ZnInGaO4 (space group R3m, no. 160), point defect Ti_In; r2SCAN with HSE06 band edges (remark: further charges may be stable); transition level ε(+1/0) measured from the VBM 2.80 eV; transition level ε(+1/0) measured down from the CBM 0.21 eV
Cd3BeS4 (space group P-43m, no. 215), point defect Al_Be; r2SCAN with HSE06 band edges; transition level ε(+1/0) measured from the VBM 2.72 eV; transition level ε(+1/0) measured down from the CBM 0.04 eV